crystal  symmetry  method  remark  mixing energy relative to HfS and FeS in the P63/mmc structure [meV atom⁻¹]
HfFe5S6  P-31m  rSCAN  not the ground state; doubtful: it includes the strain energy of another functional's geometry  -73.12